r2SCAN meta-GGA gives the (110) surface of EuHg (Pm-3m) (13.4 Å film) (remark: doubtful) a near-Fermi-level density of states (DOS, window half-width ≈ 0.2 eV) of 1.007 states/eV per atom.

DFT (PBEsol) predicts that the (110) surface of RuPtNi2Al2 (P4mm) (7.9 Å film) has a work function φ of 4.9 eV.

r2SCAN meta-GGA gives a neutral Sr antisite on the Sn site (Sr_Sn) (8-fold site) in monoclinic Sr5Au2Sn5 (C2/m) (36-site supercell) (remark: doubtful: a label or description may not fit the structure that was computed) an average outward movement of the atoms coordinating the defect site of 0.080 Å and a greatest distance moved by any host atom of 0.510 Å.

r2SCAN meta-GGA gives tetragonal Ti4NbCo5 (P4/mmm) (remark: doubtful) a softest optical mode frequency at q = 0 (negative if unstable) of 76.04 cm-1.

r2SCAN meta-GGA predicts that a neutral Ge antisite on the Te site (Ge_Te) (site 4 of 4) in monoclinic Ge7SSe2Te4 (Cm) (42-site supercell) has an average outward movement of the atoms coordinating the defect site of -0.227 Å and a greatest distance moved by any host atom of 0.360 Å.

r2SCAN meta-GGA predicts that Si-site Ge (Ge_Si) in orthorhombic Mn2CoSi (Pmmm) (sublattice concentration 1/8) (remark: doubtful) has a near-Fermi-level density of states (DOS, window half-width ≈ 0.4 eV) of 0.455 states/eV per atom, a degree of spin polarisation around EF of 87.66 %, a net spin magnetic moment per cell of 24 Bohr magnetons and a maximum spin magnetic moment on a single atom of 3.308 Bohr magnetons.

N12 gives a neutral Yb antisite on the Cd site (Yb_Cd) (6-fold site) in C14 Laves phase YbCd2 (36-site supercell) a near-Fermi-level density of states (DOS, window half-width ≈ 0.4 eV) of 0.515 states/eV per atom.

DFT-LDA predicts that a hexagonal Ru5Pt(11-20) slab (P-6m2) (t_film = 6.8 Å) has a near-Fermi-level density of states (DOS, window half-width ≈ 0.2 eV) of 1.343 states/eV per atom.